First-principles data

rev-vdW-DF2 run on clean Mo(110) surface, band of the symmetric Mo-C stretch of CH3 bonded to three Mo (one mode per cell) at the reacting site before the step Me* + H* → CH4 (earlier: CH4 dissociates at a bond to H), cell area 1.1 nm² (remark: such values missed their lab check in r2SCAN+rVV10) finished: harmonic frequency ω = 394 cm-1
DFT (PBEsol) run on hydroxylated α-cristobalite SiO2(101) (single silanols, 4.9 OH/nm²), band of the O-H stretch of OH bonded to Si (2 modes per cell) at the reacting site before the step O-SiMe3* + AlCl3 → O-AlCl2* + SiMe3Cl (earlier: SiMe3(NMe2) binds at O-H and loses NMe2 as HNMe2), cell area 1.6 nm² (remark: such values missed their lab check in r2SCAN+rVV10) finished: harmonic vibrational frequency (intensity-weighted average) = 3620 cm-1